DFT results

Q: What does r²SCAN on HSE06 geometries give for Nb on Zr's site next to Sr on Zr's site in monoclinic ZrO2 (P21/c) (charge 0, spin 1/2, about C1 symmetry, nucleus: Sr with 7 O at 2.34 to 2.47 Å, part of the defect, 2.38 Å from the atom with the most spin) (remark: this charge is never the stable one; the sign means little, as η is near 1)?
A: The nuclear quadrupole coupling constant of ⁸⁷Sr is -65.4 MHz.

Q: What does PBEsol on HSE06 geometries give for Sr$_{Ga}$ in beta-gallium oxide (No. 12) (charge +2, spin 3/2, on the Ga site with 6 O at a mean 2.00 Å, about Cs symmetry, nucleus: Sr with 7 O at 2.33 to 2.76 Å, part of the defect, 2.38 Å from the atom with the most spin) (remark: a lower, rearranged state exists; a state with opposed spins is lower; the ground state is unsure)?
A: The nuclear quadrupole coupling constant of ⁸⁷Sr is -37.6 MHz and the Voronoi spin population of the atom is 0.019 electrons.

Q: What does PBEsol on HSE06 geometries give for Ag$_{Ti}$ in tetragonal strontium titanate (No. 140) (charge 0, spin 1/2, about C1 symmetry, nucleus: Sr with 12 O at 2.57 to 2.95 Å, 3.39 Å from the atom with the most spin, mean of 2 alike) (remark: this charge is never the stable one; some of the distortion may be the host's own)?
A: The nuclear quadrupole coupling constant of ⁸⁷Sr is 10.3 MHz and the Voronoi spin population of the atom is -0.001 electrons.